Simulation summary

formula, space group, theory, net magnetic moment μ [μB/atom]
MnCoFe2, P4/mmm, PBEsol, 1.85